DFT results

vdW-DF-cx predicts that Pt2NiTe6 (space group P-31m) has a density of states within about 0.4 eV of the Fermi level of 0.461 states/eV per atom. BEEF-vdW predicts that AgTa₃ (space group Pm3̄n, #223) has a density of states within about 0.4 eV of the Fermi level of 1.163 states/eV per atom. HSE06 predicts that a neutral Ti vacancy in TiZr₂C₂ (space group C2/m, #12) (supercell size: 30 atoms) has a density of states within about 0.4 eV of the Fermi level of 0.366 states/eV per atom. PBEsol gives a neutral Ga vacancy (9-fold site) in Ga₄Co₂Hf₃ (space group P3, #143) (supercell size: 27 atoms) a density of states within about 0.4 eV of the Fermi level of 0.560 states/eV per atom.